{"formula": "amorphous oxide with a metal composition of In:Ga:Zn = 2:1:1", "case": "Zn atom (bonded to 5 O at 1.96 to 2.48 Å), defect-free quenched configuration #1", "xc": "DFT-r2SCAN", "remark": "such values missed their lab check; a learned potential made the glass", "⁶⁷Zn NQCC (C_Q) [MHz]": -10.7, "EFG tensor asymmetry": 0.76}
{"formula": "SiOCH, modeled as methylated amorphous SiO₂ with 2.8 Si-CH₃ and 1.4 OH per nm²", "case": "MoO2Cl2 adsorbed on a full inhibitor layer of bis(dimethylamino)dimethylsilane (bound by SiMe2(NMe2)2 + H* → SiC4H12N* + C2H7N; 0.7 per nm²), lateral cell area: 1.45 nm²", "xc": "optB88-vdW//r2SCAN+rVV10", "remark": "not checked against measurements; one patch of a glass that a learned potential made; the slab may have a lower form", "molecular E_ads, negative for exothermic adsorption [eV]": -0.64}
{"formula": "elementary step C₂H₄* + O* → CH₂CH* + OH* on Co(0001)", "xc": "harmonic transition-state theory on rev-vdW-DF2", "remark": "this method missed its lab check on barriers", "log10 of the forward rate constant in site⁻¹ s⁻¹ at 200 °C and unit coverages": 2.0, "log10 of the forward rate constant in site⁻¹ s⁻¹ at 300 °C and unit coverages": 3.9, "log10 of the forward rate constant in site⁻¹ s⁻¹ at 400 °C and unit coverages": 5.2, "log10 of the reverse rate constant in s⁻¹ at 300 °C, per site at unit coverages": 6.4}
{"formula": "B-O bond breaking by H2O in the water-solvated B(OH)₂-OB(OH)₂ cluster model of B₂O₃", "case": "+3 explicit H2O, pure H2O, associative, not the lowest path found", "xc": "ωB97M-V/SMD//B3LYP-D4", "remark": "this method missed its lab check", "effective activation Gibbs energy at 25 °C (maximum rise above the lowest preceding minimum, reactants included) [kJ mol⁻¹]": 49.2}